First-principles data

Crystal	Symmetry	Functional	Remark	Energy of mixing from Ca6Zn5Sn and Li6Zn5Sn in the Immm structure [meV/atom]
LiCa5Zn5Sn	Imm2	DFT-PBEsol	doubtful: the cell and its end members may not have kept one structure	23.65